Computed values

α-cristobalite SiO2(101) slab bearing 4.9 single silanols (≡Si-OH) per square nanometer of surface, gain peak (mostly the O-H stretch of hydrogen-bonded OH bonded to Mo and Si) in the infrared difference spectrum (after less before, reacting groups only, field normal to the surface, 20 cm-1 line width) of the step Mo(CO)6 → Mo(CO)5* + CO, 1.6 nm² surface cell | r2SCAN+rVV10 (remark: such values missed their lab check in r2SCAN+rVV10; the product may have lower forms) | harmonic frequency: 3531 cm⁻¹